Computed values

Co2RhNi3Cd6 (Immm) by DFT-HSE06 => magnetization M 0.38 Bohr magnetons per atom
1T-hafnium disulfide (#164), under uniaxial strain of -1.5% in the [11$\bar{2}$0] direction by rev-vdW-DF2 => lowest zone-center optical phonon frequency (negative if imaginary) 147.4 cm⁻¹, average lattice thermal conductivity at room temperature 12.52 W/m·K, lattice thermal conductivity perpendicular to the c axis at room temperature 17.20 W/m·K, c-axis lattice thermal conductivity at room temperature 3.142 W/m·K, average lattice thermal conductivity of the isotopically pure crystal at room temperature 12.60 W/m·K
Cu$_{4}$AgTi (#216) by PBEsol+DMFT => max. long-lived d moment (PM state) 0.305 μ_B, largest instantaneous d-shell moment m$_{inst}$ 1.714 μ_B, mass enhancement m*/m 1.148
IrCdLiH$_{6}$ (#216) by DSH => calculated minimum vertical band gap 6.161 eV
BeTe (beryllium telluride) (#136) by DFT-HSE06 => calculated band gap 2.68 eV [measured: BeTe (zinc blende, F-43m): band gap = 2.8 eV (300 K, indirect, optical reflection)]
MgSrTe$_{2}$ (#166) by DFT-r2SCAN => V/N 31.7 Å3/atom
CuPt$_{2}$Mg$_{3}$ (#123) by rSCAN => V/N 15.3 Å3/atom
Ga$_{4}$MgSr (#187) by r²SCAN+SOC => V/N 21.1 Å3/atom
Lu$_{2}$Ac$_{2}$Te$_{3}$S$_{3}$ (#8) by DFT-HSE06 => heat of formation -2.02 eV atom⁻¹
Al$_{2}$GaB$_{2}$N$_{5}$ (#160), (0001)-plane biaxial strain: -2.25% by DFT-PBEsol => V/N 8.5 Å3/atom
LaSeO3H (P21/m), on the lattice of LaSeO3F by DFT-HSE06 (remark: without LO-TO splitting) => ω$_{max}$(Γ) 1085 cm⁻¹
TiTaN$_{2}$ (#36) by DFT-HSE06 => heat of formation -1.36 eV atom⁻¹
Cu$_{4}$CdO$_{5}$ (#119) by mTASK => density of states N(E) averaged over approximately E$_{F}$ ± 0.2 eV 0.927 states/eV per atom
In$_{3}$N$_{2}$As (#119) by DFT (LDA) => V/N 18.6 Å3/atom
AuCu5In2 (I4/mmm) by MACE-MPA-0 (machine-learned potential) (remark: without LO-TO splitting) => ω$_{max}$(Γ) 202 cm⁻¹
Al5NP4 (R3m) by DFT-r2SCAN => electron effective mass m* 0.26 m_e
GaCsPH (#156) by DFT-PBEsol => lowest zone-center optical phonon frequency (negative if imaginary) 72.49 cm⁻¹, one-third of the trace of the high-frequency dielectric tensor 7.283, long-wavelength index of refraction (isotropic average) 2.699
4H-ZnS (P63mc), +6.75% shear strain between [1-100] and [11-20] by DFT-r2SCAN => low-frequency dielectric constant 8.5 [measured: unstrained ZnS (phase not stated): static permittivity = 8.37 (298 K, at 10 kHz)]
CdZn3S4 (R3m), at 3 GPa by mBEEF => V/N 20.6 Å3/atom
Zn$_{4}$Pt$_{2}$Rh (#139) by DFT (LDA) (remark: doubtful) => density of states N(E) averaged over approximately E$_{F}$ ± 0.2 eV 0.325 states/eV per atom
ZnBaGe (#194) by DFT-r2SCAN (remark: doubtful) => ρ(300 K) 69.6 uOhm cm
Zr$_{4}$AsC$_{2}$S (#187) by DFT-PBEsol => ρ(300 K) 30.3 uOhm cm
SnGe$_{4}$Se$_{4}$Te (#160) by DFT (LDA) => elastic stiffness c33 58.88 GPa, elastic stiffness c44 39.31 GPa, VRH Poisson's ratio 0.235, longitudinal wave velocity of the polycrystalline aggregate 3.892 km/s, transverse elastic wave velocity in the polycrystal 2.291 km/s, elastic Debye temperature θ$_{D}$ 265.0 K
ZnAu$_{2}$Sb (#160) by DFT-PBEsol => density of states N(E) averaged over approximately E$_{F}$ ± 0.2 eV 0.360 states/eV per atom, Fermi velocity averaged over the Fermi surface 8.836 10⁵ m/s, shear modulus (VRH average) 13.79 GPa, VRH Young's modulus 39.47 GPa, elastic stiffness c11 97.75 GPa, elastic stiffness c12 89.46 GPa